| Crystal | Space group | Case | Theory | Electron affinity χ [eV] |
|---|---|---|---|---|
| Cd2HgSSe2 | Imm2 | (100) surface, 4.3 Å film | r²SCAN | 4.00 |